Computed values

HISS run on O vacancy near the Si(001)/SiO2 boundary (model no. 3), 5.7 Å into the amorphous SiO2 from interface 1, total charge 0, reaction: Si-Si + NH3 → Si-NH2 + H-Si (remark: one path at one site in one model; an end point may not be fully relaxed; may include a change elsewhere in the stack; not checked against measurements) finished: energy change from the isolated neutral site and gaseous NH3 to the initial state = -0.20 eV, relative energy of the transition state (zero: separated neutral site and NH3 gas molecule) = 0.60 eV, final-state energy relative to the isolated neutral site and gas-phase NH3 = -1.83 eV